crystal	system	theory	remark	pair interaction energy at an interatomic distance of 2.4 Å [eV]
isolated Zr⁰–Sb⁰ atom pair	lowest potential curve found, separated-atom asymptote set to zero	scalar-relativistic ωB97M-V	not checked against measurements	-1.960